Simulation summary

formula  symmetry  case  theory  DOS within ~0.2 eV of E$_F$ [states/eV per atom]  ⟨v$_F$⟩ [10⁵ m/s]  total energy per atom referenced to zero strain [meV/atom]  average in-plane stress (σ$_{xx}$ + σ$_{yy}$)/2 (tensile > 0) [GPa]
PdCoSe$_2$  R$\bar{3}$m, rhombohedral  ε$_{biax}$ = -2.4% in the (0001) plane  PBE  0.834  2.577  7.468  -2.745